Crystal	Symmetry	Method	Remark	Direction-averaged hole mass mh (harmonic mean) [m₀]
NaAuRe2O8	I-4	GGA-PBEsol	doubtful	3.038